Q: What does DFT-HSE06 give for substitutional Tc on the Hf site in monoclinic HfO2 (charge -1, spin 1, about C1 symmetry, nucleus: O with 1 Tc at 2.00 Å and 2 Hf at 2.04 to 2.07 Å, 2.0 Å from the atom with the most spin)?
A: The ¹⁷O A_iso is -1.20 MHz, the ¹⁷O anisotropic HFCC A_aniso (A∥ = A_iso + 2A_aniso) is -3.35 MHz, the eQV_zz/h at the ¹⁷O nucleus is -2.34 MHz, the quadrupolar asymmetry parameter η_Q is 0.66, the ∫(ρ↑ − ρ↓) dV over the atom's Voronoi cell is 0.064 electrons and the p-orbital spin population in the atom's PAW sphere is 0.028 electrons.